Formula  System  Method  Remark  Result
polar orthorhombic (Pca21) ZrO₂ with Be on 3.12% of the cation sites and compensating vacancies on 1.56% of the O sites  stress-free, one quasi-random Zr31BeO63 cell  HSE06  not checked against measurements  lattice parameter a 5.267 angstrom; b lattice parameter 5.075 angstrom; c 5.076 angstrom
rutile-structured TiO₂ with 1 indium substituted for titanium and 1 interstitially incorporated lithium per 8 formula units  lowest arrangement found, stress-free, space group P1, the ideal rutile cell's axes a ≤ b  LDA  not checked against measurements  lattice parameter a 4.576 angstrom; b-axis lattice constant 4.715 angstrom; lattice constant c 2.943 angstrom; volume per f.u. 31.75 Å^3; max. cell-angle deviation from 90° 0.9 degrees
wurtzite GaN doped with 33.3% Gd on the cation sites  (0001) film at 0% biaxial strain, one quasi-random Ga32Gd16N48 cell  LDA  not checked against measurements  lattice parameter a 3.373 angstrom; c 5.298 angstrom
layered hexagonal (held flat) AlN with Gd on 33.3% of the cation sites  clamped to the wurtzite phase's (0001) plane at +1% biaxial strain, one quasi-random Al32Gd16N48 cell  PBEsol  not checked against measurements  lattice parameter a 3.388 angstrom; c 4.903 angstrom